{"formula": "CsNaHgTe2", "sg": "I-4m2", "xc": "DFT-PBEsol", "me* [m0]": 0.08}
{"formula": "ordered Mg₀.₂₅Zn₀.₇₅Se₀.₅Te₀.₅", "sg": "Amm2, no. 38", "xc": "DFT (LDA)", "me* [m0]": 0.10}
{"formula": "Ba2Ca2Ag4AsP3", "sg": "Cm", "xc": "DFT (r2SCAN)", "remark": "doubtful: the gap is so narrow that the bands may be inverted", "me* [m0]": 0.62}
{"formula": "Be2Sn2PAs3", "sg": "C2", "xc": "rMS-RPBEl", "me* [m0]": 0.32}
{"formula": "MgSnN₂", "sg": "I4₁/amd, no. 141", "xc": "SG4", "me* [m0]": 0.18}
{"formula": "MgPbSe₂", "sg": "P3̄m1, no. 164", "xc": "SCAN", "me* [m0]": 0.27}
{"formula": "ZnSe2C2O6F6", "sg": "R-3", "xc": "rVV10", "me* [m0]": 0.92}
{"formula": "LaSbO4", "sg": "C2/c", "xc": "TASK", "me* [m0]": 0.58}
{"formula": "Pb₄ZnS₃Se₂", "sg": "I4mm, no. 107", "xc": "TASK", "me* [m0]": 0.26}
{"formula": "SrPtH₄", "sg": "Immm, no. 71", "xc": "DFT-PBEsol", "me* [m0]": 0.26}
{"formula": "FrCsAgGaCl6", "sg": "F-43m", "xc": "PBEsol+SOC", "me* [m0]": 0.25}
{"formula": "AlPSe₄", "sg": "I4̄, no. 82", "xc": "WC", "me* [m0]": 0.66}